Computed values

With PET-OMat-S (machine-learned potential), we obtain for Ga7NAs6 (R3m) a formation energy of -0.22 eV/atom.

With GGA-PBEsol, we obtain for Ag3LiNa2C6 (R32) a formation energy of 0.50 eV/atom.

With GGA-PBEsol, we obtain for Cu4LiPd7 (Pmm2) a formation energy of -0.12 eV/atom.

With PET-OMat-S (machine-learned potential), we obtain for NiSnPd3Al (P-6m2) a formation energy of -0.49 eV/atom.

Calculations on Al5Ni4 (P-1) with r²SCAN yield a formation energy of -0.53 eV/atom.

Calculations on CdSn5Te6 (C2/m) with GGA-PBEsol yield a formation energy of -0.28 eV/atom.

Calculations on La2GeBr2 (R-3m) with r2SCAN+rVV10 yield a formation energy of -1.87 eV/atom.

With rVV10, we obtain for C4H4BI3N2 (P-1) a formation energy of -0.19 eV/atom.